Simulation summary

Formula; System; Method; Remark; Result
amorphous Al2O3 with 7.2 OH per nm²; "tetrakis(dimethylamido)hafnium adsorbed on a full inhibitor layer of aniline (bound by aniline + OH* → C6H6N* + H2O; 4.5 per nm²), less one molecule per cell,, 1.11 nm² cell"; transition-state theory on optB88-vdW//r2SCAN+rVV10; "not checked against measurements; one patch of a glass that a learned potential made; the slab has a lower form; with estimated vibrations"; "Arrhenius activation energy of molecular desorption (250 °C) 0.88 eV; log10 of the rate constant of molecular desorption in s⁻¹ (150 °C) 8.5; log10 of the rate constant of molecular desorption in s⁻¹ (250 °C) 10.6; log10 of the rate constant of molecular desorption in s⁻¹ (350 °C) 11.9"
gaseous Bi(SiH3)3; name: tris(silyl)bismuth; ωB97X-D3(BJ); -; "Hirshfeld charge on the Bi atom 0.06 e; Hirshfeld charge on each silyl ligand -0.02 e"
bare W(110); "reaction Hf(NEtMe)4 → Hf(NEtMe)3* + NEtMe* (Hf(NEtMe)4 = tetrakis(ethylmethylamido)hafnium) at a full inhibitor layer of (dimethylamino)trimethylsilane (bound by SiMe3(NMe2) → SiC5H14N* + ½ H2; 2.0 per nm²), 1.48 nm² cell"; r2SCAN+rVV10; the inhibitors move aside, over an unknown barrier; "Bader charge of the reacting W atom at the transition state 0.31 e; Bader charge of the reacting Hf atom at the transition state 2.35 e; Bader charge of the reacting N atom at the transition state -1.17 e"
decomposition of adsorbed CC(O)O to adsorbed CO2 and adsorbed atomic carbon on the Ru(0001) surface; -; optB88-vdW//rev-vdW-DF2; the same calculation in rev-vdW-DF2 missed its lab check; activation barrier from the adsorbed reactant 0.45 eV
the gas-phase reaction SnH3F → SnH2 + HF; -; PBE0-D3(BJ); -; "magnitude of the transition state's imaginary frequency 1339 cm-1; Sn-H distance in the transition state (breaking bond) 1.778 Å; Sn-F distance in the transition state (breaking bond) 2.170 Å; F-H distance in the transition state (forming bond) 1.342 Å"
gas-phase dissociative electron attachment e⁻ + Sn(OtBu)2 → Sn(OtBu) + OtBu⁻; -; B2GP-PLYP-D3(BJ)//ωB97X-D3(BJ); not checked against measurements; thermochemical threshold energy at 0 K 1.85 eV
a-Si3N4 with 4.3 NH2/nm² and 4.3 NH/nm²; reaction N-H* + MoO2Br2 → N-MoOBr2(OH)*, 1.16 nm² supercell, gas pressure 10 Pa; transition-state theory on HSE06-D3(BJ)//r2SCAN+rVV10; "r2SCAN+rVV10 missed its lab check on sticking probabilities; a lower path may exist; its edge-sharing tetrahedra may be unusually reactive; one patch of a glass that a learned potential made; the product can fall back, so it assumes a further step that takes 1 s; the product is barely a minimum; the slab has a lower form; with estimated vibrations"; "log10 of the net rate per site in s⁻¹, ignoring competing reactions (150 °C) -6.4; log10 of the net rate per site in s⁻¹, ignoring competing reactions (250 °C) -5.1; log10 of the net rate per site in s⁻¹, ignoring competing reactions (350 °C) -4.7; log10 of the net rate per site in s⁻¹, ignoring competing reactions (450 °C) -5.8"
clean germanium (100) surface with buckled Ge-Ge dimers and p(2×2) periodicity; etch step CH3F(g) → CH3 (on 1 Ge) + F (on 1 Ge) (CH3F breaking its C-F bond), cell area 1.28 nm²; r2SCAN+rVV10; not checked against measurements; "adsorption energy before reaction (negative if bound) -0.42 eV; reaction energy (from the separated reactants to the product) -2.31 eV"